Simulation summary

With HSE06 ΔSCF on r2SCAN+rVV10 geometries, we obtain for an F atom (bonded to W, and to Al of the surface; F-W 2.22 Å, F-surface Al 1.75 Å) of intact adsorbed WF6 on Al$_{2}$O$_{3}$(0001) (α phase, clean surface) (adsorbate coverage of 0.73 per nm²) (remark: not checked against measurements; partly dissociated, with a bond stretched by over 18%; at best metastable, as a reacted form is lower; a bond of the surface opens) a core-level F 1s binding-energy shift (relative to F bonded to W in gaseous WF6) of -2.21 eV. With PBEsol ΔSCF on r2SCAN+rVV10 geometries, we obtain for an F atom (in F5W; bonded to W; one of 5 alike) of reacted WF6 (split into CH3F5W (with CH3 from the slab, with no bond to the surface) and F (on Si)) on α-cristobalite SiO2(101) with 4.9 Si-CH3 per nm² (coverage 0.61 per nm²) (remark: not checked against measurements; other products may be lower) a core-level F 1s binding-energy shift (relative to F bonded to W in gaseous WF6) of -2.08 eV. With r2SCAN ΔSCF on r2SCAN+rVV10 geometries, we obtain for an F atom (bonded to Si, and to Ru of the surface) of intact adsorbed SiMe3F on Ru(0001), with a quarter layer of O in hcp hollows (2×2) (coverage 0.99 per nm²) (remark: not checked against measurements) a core-level F 1s binding-energy shift (relative to F bonded to Si in gaseous SiMe3F, after adding the adsorbate-free surface's work function) of -0.51 eV, an initial-state part of the F 1s shift (relative to F bonded to Si in gaseous SiMe3F, after adding the adsorbate-free surface's work function) of 2.03 eV and a final-state (screening) part of the F 1s shift (relative to F bonded to Si in gaseous SiMe3F, after adding the adsorbate-free surface's work function) of -2.54 eV.